Crystal  Symmetry  Functional  Formation enthalpy [eV atom⁻¹]
Sr2CeOsO6  P21/c  r2SCAN  -2.70